DFT results

Q: What does r2SCAN+rVV10 give for a ZnPd₂Y₃(101̄0) slab (space group P3̄m1) (12.8 Å film)?
A: The work function φ is 3.33 eV.